Calculated properties

## tetragonal Rb$_2$TeCl$_4$Br$_2$ in I4/mmm, tetragonal
GLLB-SC results
computed band-gap energy: 3.62 eV

## rhombohedral V$_4$WC$_4$N in R-3m, rhombohedral
HSE06 results
computed band-gap energy: 0.00 eV

## tetragonal Ti$_2$MoPt in P4/mmm, tetragonal
PBEsol results
remark: doubtful: the k-mesh, or the interpolation on it, may be too coarse
C11: 275.5 GPa
C12: 191.9 GPa

## monoclinic Li$_5$Al$_2$ in C2/c, monoclinic
PET-OMAD-S (machine-learned potential) results
enthalpy of formation: -0.10 eV per atom

## orthorhombic copper zinc germanium sulfide in Ama2, orthorhombic
PET-MAD-S 1.6 (machine-learned potential) results
V/N: 18.6 Å³/atom

## tetragonal Al$_3$Mo$_2$Cu in P4/mmm, tetragonal
TASK results
average DOS within approximately ±0.2 eV of the Fermi level: 0.442 states/eV per atom

## tetragonal MgAg$_2$ZrSe$_4$ in I-4, tetragonal
HSE06 results
computed E$_g$ (direct): 2.975 eV
directionally averaged hole effective mass (harmonic mean): 1.107 m_e

## CO2 in Pa-3
HLE17 results
computed band-gap energy: 8.45 eV

## Ag2ZnSnSTe3 in Cm, +1% biaxial strain in the (001) plane
PET-MAD-S 1.6+D3(BJ) (machine-learned potential) results
ΔE vs. the undeformed cell: 0.872 meV atom⁻¹
average of the two in-plane principal stresses (tension taken as positive): 0.455 GPa

## tetragonal platinum(II) sulfide in P4$_2$/m, tetragonal, +1.5% shear strain between [100] and [001]
HSE06 results
mean nearest-neighbour distance: 2.316 angstrom
minimum first-shell distance around S: 2.303 angstrom
largest S–ligand distance in the first coordination shell: 2.348 angstrom

## Rb2PdSSe in C2/m, C2/m order with 50% unlike pairs
r²SCANh results
remark: doubtful: it includes the strain energy of another functional's geometry
energy per atom referenced to the Imm2 atomic arrangement: -0.816 meV atom⁻¹

## orthorhombic Sr$_2$Ca$_2$SiGe in Imma, orthorhombic, +1.5% biaxial strain in the (001) plane
WC results
electron band mass: 0.29 m_e

## SiGe4 in R-3m, -1% biaxial strain in the (11-20) plane
vdW-DF-C09 results
computed band-gap energy: 0.18 eV
measured: unstrained Ge0.8Si0.2 (alloy, Fd-3m): band gap 0.86 eV (single crystal)

## C6H9BrN2Se2 in C2/c
rVV10 results
enthalpy of formation: -0.04 eV per atom

## SnCd4Te5 in R3m
vdW-DF-C09 results
remark: doubtful: it includes the strain energy of another functional's geometry
enthalpy of formation: -0.20 eV per atom

## tetragonal LiSr$_2$AuO$_4$ in P4/mmm, tetragonal, +2% biaxial strain in the (001) plane
HSEsol results
computed band-gap energy: 2.88 eV